Computed values

According to HSE06 ΔSCF on r2SCAN+rVV10 geometries, a Hf atom (bonded to 4 N, and to O of the surface) of intact adsorbed Hf(NMe2)4 on hydroxylated monoclinic HfO2(-111) slab carrying 2.3 terminal OH groups, 2.3 bridging OH groups and 2.3 H2O molecules per square nanometer of surface (coverage 0.76 per nm²) (remark: its lab check passed, but had no case like this; its calibration, in a metal, may not carry over; at best metastable, as a reacted form is lower; a bond of the surface opens; less sure for a transition metal in a compound) has a Hf 4f7/2 core ionization energy (relative to the vacuum level of the surface with no adsorbate, calibrated using one experimental peak) of 20.22 eV.

According to ωB97M-V/SMD//B3LYP-D4, the aqueous cleavage of the Si-Si bond of SiH2(NH2)-SiH3 (a cluster model of silicon-rich nitride) by OH⁻ (3 further explicit waters, etchant at 1 mol/L, associative path) (remark: this method missed its lab check) has an electronic energy of the post-reaction complex with respect to the separated reactants of -156.1 kJ mol⁻¹.

At the DFT-r2SCAN level, an excess nitrogen atom in a-TiSi (in one cell, at the most stable site, with nearby atoms Si 1.86, Ti 2.00, Ti 2.09, Ti 2.14, Ti 2.17, Ti 2.45 Å away) (remark: a learned potential made the glass) shows a Bader charge on N of -1.97 e, an approximate partial molar volume of nitrogen (per atom) of 3.2 Å^3 and a largest single-atom displacement in the host matrix (species: Si) of 0.24 Å.

According to rev-vdW-DF2, an ordered monolayer of the aminosilane C15H36N2Si (O-H* + R-SiMe2(NMe2) → O-SiMe2R* + HNMe2, R = 11-aminoundecyl) on 4H-SiC(0001) surface with 1 ML OH (one per outermost Si atom) (2.44 molecules per nm², 1 per cell) (remark: on the hexagonally stacked one of this polytype's two terraces) has a no. of gauche bonds in tails of 0 per cell, a mean count of surface attachment bonds of 1 per molecule and a Si(molecule)–O(surface) bond length of 1.68 Å.

According to spin-polarized r2SCAN+rVV10 on geometries relaxed without spin, a PbZr0.5Ti0.5O3(001) thin-film capacitor (polar tetragonal P4mm phase) with TiN(001) electrodes at zero bias (short circuit) (17 cation planes thick, ending in (Zr,Ti)O2, ordered alloy, rock-salt TiN strained to fit the film, abrupt single-domain model) (remark: the same calculation in r2SCAN+rVV10 missed its lab check; the electrode is strained by up to 5.5%; carriers spilled into the film in r2SCAN+rVV10, so barriers and fields reflect a pinned band edge, not the interface; includes any change in the interface's bonding) has an electron barrier change ΔΦn upon polarization switching (away from the electrode minus toward it) of 0.50 eV.

According to r2SCAN+rVV10, the reaction Al* + 3 F* + N2H4(g) → Al vacancy + AlF3(N2H4)(g) at a top Al atom (originally bonded to 3 F and 3 O) on fluorinated α-Al2O3(0001), with 10.2 F per nm² (in a rebuilt form of the surface, 1.37 nm² cell) (remark: not checked against measurements; the surface has many rebuilt forms, and lower ones may exist) has an overall reaction energy, normalized per atom removed of 2.88 eV.

According to PBE0-D3(BJ)/SMD//B3LYP-D4, the aqueous oxidation of the Si-Sb bond of SiH2(OH)-SbH2 (a cluster model of antimony-doped silicon) by H2O2 with F⁻ (3 further explicit waters, etchant at 1 mol/L, its parts already together, multistep oxidation) (remark: this method missed its lab check) has a Gibbs free energy of the first transition state (Si-O bond formation and H transfer) relative to the separated reactants at 25 °C of 47.4 kJ mol⁻¹, a G(first intermediate, adduct) − G(separated reactants) at 25 °C of 41.3 kJ mol⁻¹, a ΔG of the second intermediate vs. separated reactants (bond broken, new group bound to the center, 25 °C) of 27.4 kJ mol⁻¹, a Gibbs energy of the third transition state relative to the separated reactants (Sb-O forms, O-O breaks and 3 H transfers, 25 °C) of 66.4 kJ/mol and a relative free energy of the product complex (PC) at 25 °C, with the sum of the isolated reactants set to zero of -391.9 kJ mol⁻¹.

At the r2SCAN+rVV10//rev-vdW-DF2 level, the reaction CO2* → CO* + O* on Ni-terminated δ-Ni2Si(100) (axes b < a < c) precovered with 5.7 CO per nm² (1.05 nm² cell) (remark: not checked against measurements) shows a reaction energy for separately adsorbed reactants and products of -0.88 eV.

At the r2SCAN on HSE06 geometries level, a Li_Ga-Sn_Ga pair in GaN (charge 0, spin 1/2, about C1 symmetry, nucleus: Sn with 4 N at 2.00 to 2.08 Å, part of the defect, 4.67 Å from the atom with the most spin) (remark: the isotropic part lacks core polarization) shows an isotropic ¹¹⁹Sn hyperfine coupling constant A_iso of 15.5 MHz and a ¹¹⁹Sn dipolar hyperfine coupling T (A∥ = a_iso + 2T) of -0.85 MHz.

At the r2SCAN + one-dimensional multiphonon theory with HSE06 coupling level, a P_Si-O_i pair in alpha-quartz SiO2 (P3_221) (net spin 1 μB at charge 0 and 0 μB at charge -1, in a metastable form at charge -1) (remark: from an extrapolated curve; other routes probably dominate; depends on where the coupling is taken; such values missed their lab check badly, and real capture can be far faster) shows a hole-capture cross section of the -1 charge state at 300 K, direct multiphonon process of 4.4e-18 cm².

At the DFT-HSE06 level, an O vacancy near the interface of a HfO2 and SiO2 bilayer on Si(001), HfO2 outermost (4.6 Å into the amorphous HfO2 from interface 3, the second interface of SiO2 with HfO2, at a site bonded to 3 Hf) (remark: one site in one model) shows a total spin magnetisation in charge state +1 of 1 Bohr magnetons, a shortest Hf-Hf distance across the vacancy in charge state +1 of 3.73 Å and a largest local magnetic moment by Hirshfeld analysis, on Hf, charge state +1 of 0.37 Bohr magnetons.

At the r2SCAN+rVV10 level, the reaction Ge-H* + MgCp2 → Ge-Mg(C5H5)* + CpH (ligand exchange on a hydrogen-ended surface) on Ge(100) (2×1) surface with two H per dimer, one on each dimer atom (1.28 nm² cell) shows a r(Mg-Ge), bond formed, in the product geometry of 2.56 Å.

According to ωB97M-V/SMD//B3LYP-D4, the fourth intermediate in the aqueous cleavage of the Si-O bond of SiF3-OSn(OH)3 (a cluster model of a silicate of Sn) by HF2⁻ (3 further explicit waters, etchant at 1 mol/L, associative path; at this point: adduct) has a Si-O WBO (bond to leaving group) of 0.43, a net atomic charge of the silicon centre from intrinsic atomic orbitals of 1.97 e and an IAO partial charge of the leaving oxygen atom of -0.84 e.

According to LAK on r2SCAN geometries, an O atom (bonded to 2 Ga and 1 Zn; 3.29 Å from the defect) at an O vacancy (charge +2; the missing O was bonded to 1 In, 1 Ga and 1 Zn; nearest metals In at 2.2 Å, Ga at 2.3 Å, Zn at 2.4 Å, Zn at 3.2 Å and Zn at 3.3 Å) in amorphous In-Ga-Zn oxide (In:Ga:Zn = 1:1:2) (remark: such values missed their lab check; a learned potential made the glass) has a ¹⁷O quadrupolar coupling constant C_Q of 2.85 MHz.

At the ωB97X-D3(BJ) level, the gas-phase conversion of RhF6 to Rh(HCOO)F5 via protonolysis by HCOOH with release of HF shows a transition-state entropy at 298 K and 1 bar (relative to the separated reactants, quartet path, step 2 of 3) of -134.5 J/(mol K) and a zero-point contribution to the transition-state enthalpy (relative to the separated reactants, quartet path, step 2 of 3) of 0.5 kJ/mol.

At the DFT-r2SCAN level, a N_Se-Ta_W pair in 2H-WSe2 (P6_3/mmc) (2H polytype, at the measured lattice, charge 0, Cs symmetry, atom: the defect's N, with 2 W and 1 Ta as neighbours) shows a largest wavenumber from the one-atom partial Hessian (rest of the lattice frozen) of 606 1/cm, an Einstein-oscillator wavenumber ν̃_E for one atom vibrating along its second-stiffest axis in an otherwise rigid lattice of 580 1/cm and an Einstein wavenumber along the softest principal axis (all other atoms fixed) of 550 1/cm.

According to HSE06 on r2SCAN geometries, an O atom (bonded to 1 In, 1 Ga and 1 Zn; 2.71 Å from the defect) at an O vacancy holding one H (charge -1; as H on metal; the missing O was bonded to 2 In and 2 Ga; nearest metals Ga at 1.6 Å, In at 2.1 Å, Ga at 2.2 Å, In at 2.8 Å and Zn at 3.4 Å) in amorphous oxide with a metal composition of In:Ga:Zn = 3:2:1 (remark: such values missed their lab check; a learned potential made the glass; it may ionize in a larger cell; metals trap two of the electrons, and in HSE06 such forms are almost never as stable as charge +1) has a ¹⁷O quadrupolar coupling constant C_Q of 6.22 MHz.

According to DFT-r2SCAN, VSi2 (P6222) (C40 structure, in tension along [10-10], other stresses relaxed) has a volume change at 1% tensile strain of 0.7 %, a volume change at 2.5% tensile strain of 1.8 %, a volume change at 5% tensile strain of 3.6 %, a volume change at 7.5% tensile strain of 5.4 %, a volume change at 10% tensile strain of 7.1 % and a volume change at 12.5% tensile strain of 8.8 %.

According to r2SCAN+rVV10, the reaction GeH4(g) → GeH3* + H* (dissociative adsorption; GeH3 goes to the In atom and H to the N atom) at two bonded surface atoms (bare In and bare N) on clean InN(10-10) surface (1.61 nm² cell) has a change in the pre-reaction adsorption energy on including ZPE of 0.02 eV and a zero-point correction to ΔE_rxn, from the separated reactants to the product of 0.13 eV.

According to r2SCAN with HSE06 band edges, Ca_Zr in zircon (ZrSiO4) (with the pure elements as reservoirs) (remark: not checked against measurements) has an E_form (EF at midgap) of 3.58 eV and a favoured charge state with the Fermi energy at the middle of the band gap of -2 e.

At the r2SCAN+rVV10 level, the band of the Si-N stretch of NH2 bonded to Si (mixed with the motion of the slab's own bonds; 3 modes per cell) at the reacting site after the step N-H* + SiMe3(NMe2) → N-SiMe2(NMe2)* + CH4 on β-Si3N4(0001) covered with NH2 (6.0 nm⁻²) and NH (6.0 nm⁻²) (1.5 nm² cell) (remark: not checked against measurements; the product may have lower forms) shows an IR band intensity per simulation cell (electric field along the surface normal) of 52 km/mol.

According to DFT-r2SCAN, a Zn atom (bonded to 4 O; 3.14 Å from the defect) at an O vacancy with one H 2.3 Å away (charge -1; as H on metal; the missing O was bonded to 1 Ga and 3 Zn; the metals nearest to the vacant site are Zn at 1.3 Å, Ga at 1.5 Å, Zn at 2.0 Å, Zn at 2.4 Å and Zn at 3.5 Å) in amorphous Ga-Zn oxide (Ga:Zn = 1:5) (remark: not checked against measurements; a learned potential made the glass; metals trap two of the electrons, and in HSE06 such forms are almost never as stable as charge +1; without the cell's charged background, about 0.2 eV higher per unit of positive charge; with the core hole its sign may differ) has an initial-state Zn 1s core-level binding energy shift relative to the Zn average in the defect-free film of 0.17 eV and an initial-state Zn 1s core-level binding energy shift relative to the same atom in the defect-free structure of 0.12 eV.

At the CCSD(T)//ωB97X-D3(BJ) level, the MoF5⁻ + SH channel of dissociative attachment to MoF5(SH) in the gas phase (remark: not checked against measurements; some of this molecule's thresholds have a large triples correction) shows a reaction threshold energy from thermochemistry at 0 K of -2.04 eV.

At the harmonic transition-state theory on rev-vdW-DF2 level, the surface reaction HCOOH(ads) → HCO(ads) + OH(ads) on CH2CHCH2-covered Mo(321) (2.7 CH2CHCH2 per nm²) (1.11 nm² cell) (remark: this method missed its lab check on clean surfaces' barriers; any barrier to entering the layer is left out) shows a log10 of the reactive sticking coefficient at 300 °C, neglecting site blocking by the layer of 0.0.

At the DFT-PBEsol level, single-layer Ga2Te3 with an α-In2Se3-type structure (relaxed from a polar start, fourfold metal below and sixfold above) (remark: not checked against measurements; the polar form is unstable; another form is lower than the polar one) shows a lattice parameter a of 4.075 Å, a distance between the top and bottom atomic planes of 6.88 Å, a zX,mid − (zM1 + zM2)/2 of 0.431 Å, an out-of-plane dipole moment per unit area P_2D (positive upward) of -7.04 pC/m and a change in electrostatic potential from the vacuum below to the vacuum above of -0.795 V.

At the DFT-r2SCAN level, an O atom (bonded to 4 In; 3.82 Å from the defect) at an O vacancy (charge +2; the missing O was bonded to 3 In; nearest metals In at 2.3 Å, In at 2.3 Å, In at 2.4 Å, Zn at 3.1 Å and In at 3.6 Å) in amorphous In-Zn-O with In:Zn = 2:1 (remark: such values missed their lab check; a learned potential made the glass) shows a ¹⁷O quadrupolar coupling constant C_Q of 0.50 MHz and an electric-field-gradient (EFG) asymmetry η of 0.85.

According to LAK on r2SCAN geometries, an O atom (bonded to 3 In and 1 Ga; 3.95 Å from the defect) at interstitial H (charge +1; as a hydroxyl; nearest metals Ga at 2.2 Å, In at 2.6 Å, In at 2.6 Å, In at 2.7 Å and In at 2.7 Å) in amorphous In-Ga-O with In:Ga = 3:1 (remark: such values missed their lab check; a learned potential made the glass) has a ¹⁷O quadrupolar coupling constant C_Q of 2.29 MHz.

According to harmonic transition-state theory on RPBE//rev-vdW-DF2, the bond-breaking step H2O* → OH* + H* on oxygen-precovered iridium (211), 9.1 O nm⁻² (1.09 nm² cell) (remark: the layer has a lower arrangement that the search missed; the search may have missed a lower arrangement of the layer) has a base-10 logarithm of the forward reaction rate constant in s⁻¹ at 200 °C of -1.1, a base-10 logarithm of the forward reaction rate constant in s⁻¹ at 300 °C of 1.3, a base-10 logarithm of the forward reaction rate constant in s⁻¹ at 400 °C of 3.0 and a log10 of the reactive sticking coefficient at 300 °C, neglecting site blocking by the layer of -12.8.

According to RPBE on r2SCAN+rVV10 geometries, an orthorhombic (Pca2_1) Hf0.5Zr0.5O2(001) ferroelectric capacitor with W(110) electrodes at zero bias (8 cation planes thick, ordered alloy, bcc W strained to fit the film, abrupt single-domain model, polarization counted from cubic fluorite, with Ru in place of the metal of the electrode's first plane at its top interface, polarized toward the top interface) (remark: the same calculation in HSE06 missed its lab check; an electrode reconstructed) has an n-type Schottky barrier with polarisation pointing away from the interface of 1.42 eV, a conduction-band offset from the electrode Fermi level (P toward the interface) of 2.25 eV, a hole barrier height for polarization directed away from the interface of 2.76 eV and a p-type SBH (polarization into the interface) of 1.93 eV.

At the HISS level, Cr_Ti in anatase TiO2 (I4_1/amd) (net spin 1 μB at charge +3 and 2 μB at charge +2) (remark: the same atoms are lower as another defect; the spin is unsure; such values missed their lab check) shows a reorganisation energy λ for q = +3, starting at the q = +2 equilibrium geometry of 1.15 eV, a S (q = +3, from the q = +2 geometry) of 29, an energy of the effective phonon mode at charge +3, 1D configuration coordinate for the +3/+2 transition of 35 meV, a reorganisation energy λ for q = +2, starting at the q = +3 equilibrium geometry of 1.40 eV, a S (q = +2, from the q = +3 geometry) of 38 and an energy of the effective phonon mode at charge +2, 1D configuration coordinate for the +3/+2 transition of 32 meV.

At the HSE06 on r2SCAN geometries level, a Zn atom (bonded to 4 O; to 5 O without the defect; 2.55 Å from the defect) at an O vacancy (charge +2; the missing O was bonded to 1 Ga and 3 Zn; nearest metals Zn at 2.3 Å, Zn at 2.5 Å, Zn at 2.6 Å, Ga at 2.8 Å and Zn at 3.2 Å) in amorphous oxide with a metal composition of In:Ga:Zn = 1:3:6 (remark: such values missed their lab check; a learned potential made the glass; includes a lasting rearrangement of the glass) shows a C_Q(⁶⁷Zn) of 26.1 MHz.

At the DFT-r2SCAN level, an extra Ir atom in amorphous silicon oxycarbide with 9% C and no H (charge 0, mean over cells' lowest sites) (remark: this method missed its lab check; the glass is a bond-switching model) shows a shortest Ir–X distance (X = any atom) of 1.96 Å.